compound; system; method; Zn–N(ring) distance [angstrom]; Zn–N(amine) bond length [angstrom]; zinc–carboxyl oxygen bond length [angstrom]; min. Zn–water bond length [angstrom]; longest Zn–O(aqua) distance [angstrom]
[Zn(C6H8N3O2)(H2O)3]⁺ cation in water; "octahedral, singlet, ligand bound by 1 amine N, 1 carboxyl O and 1 ring N, protonated at ring N; ligand, in any protonation state: L-histidinate"; B3LYP-D4/C-PCM with no outer waters; 2.095; 2.125; 2.138; 2.162; 2.209